First-principles data

We ran r2SCAN on germanium on the nitrogen site in tetragonal Ta4N5 [I4/m] (energetically preferred site among the inequivalent ones) (remark: not checked against measurements) and found that its Ge impurity formation energy, referenced to bulk Ge and N2 is 5.67 eV.

When Cd on W's site in W [Pm-3n] (the lowest of the inequivalent sites) is calculated with PBEsol on r²SCAN geometries (remark: not checked against measurements), the heat of solution of Cd from bulk cadmium is 2.18 eV.

We ran r2SCAN on an extra Rh atom in amorphous MgSiO3 (charge +1, Fermi level at mid-gap, mean over cells' lowest sites) (remark: not checked against measurements; a learned potential made the glass; the glass settled further in some cells) and found that its insertion energy relative to bulk Rh is 2.62 eV and its incorporation energy relative to an isolated Rh atom is -2.79 eV.

We ran PBEsol on r²SCAN geometries on an added Ni atom in a-Ta3N5 (defect charge +3, EF at mid-gap, mean over cells (lowest-energy site in each)) (remark: not checked against measurements; a learned potential made the glass) and found that its insertion energy relative to bulk Ni is -0.33 eV and its incorporation energy relative to an isolated Ni atom is -5.79 eV.